r2SCAN+rVV10 predicts that the reaction Si-C + HBr → Si-Br + H-C of one molecule with one Si-C bond in amorphous silicon oxycarbide with 9% C and no H (modelled as Si42C10O64) (at one 1.97 Å bond picked for a low product, with the attacked Si bonded to 3 O and 1 C, and the leaving C to 4 Si at angles of 100°, 110° and 111° to the bond, in the product) (remark: the glass is a bond-switching model) has a d(Si–C) between the attacked and leaving atoms of 4.49 Å, a Si–Br distance (attacked atom to the molecule's Br) of 2.19 Å, a distance of the transferred hydrogen atom from the molecule's bromine atom of 5.14 Å and a C···H distance (leaving atom to transferred atom) of 1.10 Å. r2SCAN+rVV10 predicts that the reaction Si-C + H2S → Si-SH + H-C of one molecule with one Si-C bond in amorphous SiOCN with 11% H (modelled as Si40O40N18C10H14) (at one 1.86 Å bond picked as typical, with the attacked Si bonded to 2 O, 1 N and 1 C, and the leaving C to 2 H and 2 Si at angles of 109°, 110° and 112° to the bond, in the product) (remark: the glass is a bond-switching model) has a d(Si–C) between the attacked and leaving atoms of 3.23 Å, a Si–S distance (attacked atom to the molecule's S) of 2.09 Å, a distance of the transferred hydrogen atom from the molecule's sulfur atom of 4.72 Å and a C···H distance (leaving atom to transferred atom) of 1.09 Å.